Calculated properties

Formula & Space group & Case & Method & Mean outward displacement of first-shell atoms from the defect site [angstrom] & Largest displacement of a host atom [angstrom] \\
\hline
Ni2PtRuSi8 & P-1, triclinic & neutral V_{Ni} center, 36-atom simulation cell & r²SCAN & -0.087 & 0.401 \\
Fe2Hf2Zn & P4/mbm, tetragonal & neutral V_{Hf} center, 30-atom simulation cell & r²SCAN & -0.235 & 2.517 \\
CdPb2S6Sn3 & P-1, triclinic & neutral V_{Sn} center (5-fold site), 36-atom simulation cell & PBEsol & 0.091 & 0.646 \\
In2Ga3BAs6 & Pmm2 & neutral Ga-on-In antisite (site 1 of 2), 24-atom cell & r²SCAN & -0.141 & 0.151 \\
WMoAs2Br2 & P3m1 & neutral As vacancy (next to 3 Mo), 24-atom cell & r2SCAN+D3(BJ) & -0.009 & 0.103 \\
ordered InP0.8As0.2 & I-4, tetragonal & neutral V_{In} center (next to 1 As and 3 P), 30-atom simulation cell & r²SCAN & -0.110 & 0.351 \\
Ca2Pd3Sb4Ti & P-4m2, tetragonal & neutral Sb_{Pd} center (4-fold site), 30-atom simulation cell & r²SCAN & 0.355 & 0.364 \\
Co8FeHf3 & R3m, rhombohedral & neutral V_{Hf} center (next to 12 Co, 1 Fe and 3 Hf), 36-atom simulation cell & PBEsol & -0.056 & 0.373 \\
AsNbPTa & Cc, monoclinic & neutral V_{Nb} center (site 1 of 2), 32-atom simulation cell & r²SCAN & -0.041 & 0.098 \\
Ga3IrSc3 & C2/m, monoclinic & neutral V_{Sc} center (9-fold site), 42-atom simulation cell & r²SCAN & -0.036 & 0.216 \\
CoNi2Si4V2 & P3m1, trigonal & neutral v_{Ni} center (next to 7 Si and 1 V), 36-atom simulation cell & PBEsol & -0.028 & 0.396 \\
CoH6KRb2 & Fm-3m, cubic & neutral V_{H} center, 40-atom simulation cell & r²SCAN & 0.049 & 0.135 \\
GaRh7 & Fm-3m, cubic & neutral V_{Rh} center (next to 12 Rh), 32-atom simulation cell & r²SCAN & -0.007 & 0.008 \\
AgBiBr2S & Cmcm, orthorhombic & neutral V_{Ag} center, 30-atom simulation cell & r2SCAN+D3(BJ) & -0.035 & 0.110 \\
ordered In0.25Ga0.75Sb & Pm, monoclinic & neutral V_{Ga} center (site 2 of 3), 32-atom simulation cell & r²SCAN & -0.245 & 0.363 \\
AlCa2Ge4Pt3 & P-4m2, tetragonal & neutral V_{Ca} center, 30-atom simulation cell & r²SCAN & -0.016 & 0.100 \\
AgAuTi4 & P4/mmm, tetragonal & neutral V_{Ti} center (next to 4 Ag and 8 Ti), 24-atom simulation cell & r²SCAN & -0.044 & 0.136 \\
BC4KN4 & I41/a, tetragonal & neutral V_{C} center, 40-atom simulation cell & r²SCAN & -1.045 & 1.066 \\
In2N6Sc3Y & P-3m1, trigonal & neutral Sc_{In} center, 36-atom simulation cell & r²SCAN & -0.047 & 0.052 \\
Pd2SnSr5 & Fmmm, orthorhombic & neutral V_{Sr} center (3-fold site), 32-atom simulation cell & r²SCAN & 0.234 & 0.925 \\
CaCo2As2 & I4/mmm & neutral Co vacancy, 25-atom cell & r²SCAN & -0.081 & 0.085 \\
Mg5AgIn4 & P4/mmm & neutral Ag vacancy, 40-atom cell & r²SCAN & -0.069 & 0.082 \\
HfKO3 & C2/m, monoclinic & neutral V_{K} center, 40-atom simulation cell & r²SCAN & -0.004 & 0.324 \\
CsAg3F6 & P1 & neutral Ag vacancy (site 2 of 3), 30-atom cell & r²SCAN & 0.292 & 0.703 \\
Br5CdCs3 & I4/mcm, tetragonal & neutral V_{Cs} center (10-fold site), 36-atom simulation cell & r²SCAN & 0.227 & 0.373 \\
In2Ga2AsSb3 & Amm2 & neutral Ga vacancy (next to 2 As and 2 Sb), 32-atom cell & r²SCAN & -0.150 & 0.296 \\
ScCu2Al & Fm-3m & neutral Cu-on-Al antisite, 32-atom cell & r²SCAN & 0.011 & 0.032 \\
CInScTi2 & P4/mmm, tetragonal & neutral V_{In} center, 30-atom simulation cell & r²SCAN & 0.009 & 0.190 \\
ordered Hf0.25Ti0.75Si & Pmc21, orthorhombic & neutral V_{Ti} center (site 1 of 2), 32-atom simulation cell & r²SCAN & -0.056 & 0.117 \\
LaMg2Pt2 & P4/mmm, tetragonal & neutral V_{Mg} center, 30-atom simulation cell & r²SCAN & -0.036 & 0.129 \\
AlLiMoOs & F-43m, cubic & neutral Mo_{Os} center, 32-atom simulation cell & r²SCAN & 0.018 & 0.018 \\
GePd3Sr2 & R-3m, rhombohedral & neutral Pd_{Ge} center, 24-atom simulation cell & r²SCAN & 0.073 & 0.105 \\